Simulation summary

At the r²SCAN on HSE06 geometries level, the point defect V_Al in theta-Al2O3 (charge -2, spin 1/2, on the Al site with 4 O at a mean 1.77 Å, about Cs symmetry, nucleus: Al with 6 O at 1.85 to 2.02 Å, 1.9 Å from the atom with the most spin, mean of 2 alike) shows an e²qQ/h of ²⁷Al of 3.39 MHz and a Voronoi spin population of the atom of -0.006 electrons.
At the HSE level, the (H_i + V_Al) complex in w-AlN (charge +1, spin 3/2, about Cs symmetry, nucleus: Al with 4 N at 1.87 to 1.90 Å, 1.9 Å from the atom with the most spin, mean of 2 alike) (remark: a state with opposed spins is lower; the ground state is unsure) shows an e²qQ/h of ²⁷Al of 5.09 MHz, an asymmetry parameter of the electric-field-gradient (EFG) tensor of 0.09, a Voronoi spin population of the atom of 0.002 electrons, a s-projected spin magnetization within the atom's PAW sphere of -0.003 electrons, a local p-channel spin population (PAW-sphere projection) of -0.005 electrons and a d contribution to the site's PAW-sphere spin magnetisation of 0.004 electrons.